| Compound | Space group | Case | Functional | Result |
|---|---|---|---|---|
| trigonal RuIrNiAl3 | P3m1 | - | PBEsol | resistivity–mean free path product in the basal plane 13.10 10⁻¹⁶ Ω m²; c-axis resistivity–mean free path product 14.56 10⁻¹⁶ Ω m²; VRH Poisson's ratio 0.316; speed of sound (longitudinal, polycrystalline) 5.944 km/s; transverse wave speed c_T in a polycrystalline solid 3.085 km/s; θ_D from elastic constants 439.6 K |
| hexagonal Cu3Ag | P-6m2 | - | r2SCAN | resistivity–mean free path product in the basal plane 7.042 10⁻¹⁶ Ω m²; c-axis resistivity–mean free path product 8.219 10⁻¹⁶ Ω m² |
| tetragonal ZrWGeSi3 | P4mm | - | PBEsol | resistivity–mean free path product in the basal plane 13.17 10⁻¹⁶ Ω m²; c-axis resistivity–mean free path product 31.88 10⁻¹⁶ Ω m²; VRH Poisson's ratio 0.191; speed of sound (longitudinal, polycrystalline) 6.615 km/s; transverse wave speed c_T in a polycrystalline solid 4.087 km/s; θ_D from elastic constants 543.4 K |
| fcc Ir | Fm-3m | -1.5% uniaxial strain along [111] | MGGAC | resistivity–mean free path product in the basal plane 3.756 10⁻¹⁶ Ω m²; c-axis resistivity–mean free path product 3.869 10⁻¹⁶ Ω m² |
| tetragonal WCuNi2 | I-4m2 | - | r2SCAN | resistivity–mean free path product in the basal plane 8.118 10⁻¹⁶ Ω m²; c-axis resistivity–mean free path product 28.25 10⁻¹⁶ Ω m² |
| Cu | Fm-3m | +1% uniaxial strain along [001] | r2SCAN | resistivity–mean free path product in the basal plane 6.583 10⁻¹⁶ Ω m²; c-axis resistivity–mean free path product 6.557 10⁻¹⁶ Ω m²; strain energy E_s 0.146 meV per atom; uniaxial stress (tension positive) 0.632 GPa |
| tetragonal CdNi2Ga | P4/mmm | same cell size and shape as MgNi2Ga | r2SCAN | resistivity–mean free path product in the basal plane 7.184 10⁻¹⁶ Ω m²; c-axis resistivity–mean free path product 8.411 10⁻¹⁶ Ω m² |
| rhombohedral Ti2AlN | R-3m | - | r2SCAN | resistivity–mean free path product in the basal plane 14.98 10⁻¹⁶ Ω m²; c-axis resistivity–mean free path product 14.84 10⁻¹⁶ Ω m² |
| tetragonal Ru2Ni | I4/mmm | - | r2SCAN+rVV10 | resistivity–mean free path product in the basal plane 4.165 10⁻¹⁶ Ω m²; c-axis resistivity–mean free path product 7.801 10⁻¹⁶ Ω m² |
| tetragonal Ba2SrIn | P4mm | - | r2SCAN | resistivity–mean free path product in the basal plane 22.45 10⁻¹⁶ Ω m²; c-axis resistivity–mean free path product 35.22 10⁻¹⁶ Ω m² |
| La2NiCuC | P4/mmm | on the lattice of La2NiZnC | PBEsol | resistivity–mean free path product in the basal plane 17.51 10⁻¹⁶ Ω m²; c-axis resistivity–mean free path product 6.848 10⁻¹⁶ Ω m² |
| tetragonal Hf4PtCu | P4/mmm | - | PBEsol | resistivity–mean free path product in the basal plane 13.64 10⁻¹⁶ Ω m²; c-axis resistivity–mean free path product 34.31 10⁻¹⁶ Ω m²; VRH Poisson's ratio 0.324; speed of sound (longitudinal, polycrystalline) 3.922 km/s; transverse wave speed c_T in a polycrystalline solid 2.002 km/s; θ_D from elastic constants 252.4 K |
| tetragonal TaSn | I4/mmm | same cell size and shape as VSn | r2SCAN | resistivity–mean free path product in the basal plane 8.836 10⁻¹⁶ Ω m²; c-axis resistivity–mean free path product 19.55 10⁻¹⁶ Ω m² |
| tetragonal WVPd4 | P4/mmm | - | PBEsol | resistivity–mean free path product in the basal plane 5.991 10⁻¹⁶ Ω m²; c-axis resistivity–mean free path product 12.71 10⁻¹⁶ Ω m²; VRH Poisson's ratio 0.316; speed of sound (longitudinal, polycrystalline) 5.254 km/s; transverse wave speed c_T in a polycrystalline solid 2.726 km/s; θ_D from elastic constants 373.8 K |
| tetragonal WRh2Al | I4/mmm | same cell size and shape as TaRh2Al | r2SCAN | resistivity–mean free path product in the basal plane 8.169 10⁻¹⁶ Ω m²; c-axis resistivity–mean free path product 9.653 10⁻¹⁶ Ω m² |
| tetragonal YScSi | P4/nmm | - | PBEsol | resistivity–mean free path product in the basal plane 20.20 10⁻¹⁶ Ω m²; c-axis resistivity–mean free path product 20.22 10⁻¹⁶ Ω m²; VRH Poisson's ratio 0.234; speed of sound (longitudinal, polycrystalline) 6.072 km/s; transverse wave speed c_T in a polycrystalline solid 3.577 km/s; θ_D from elastic constants 420.6 K |